HSE06 on r2SCAN geometries predicts that a Ga atom (bonded to 5 O at 1.84 to 1.99 Å) in amorphous indium-gallium oxide (1:5 In:Ga) (sample 7, generated by quenching, no defect introduced) (remark: such values missed their lab check; a learned potential made the glass) has a C_Q (e²qQ/h) of ⁷¹Ga of -10.9 MHz.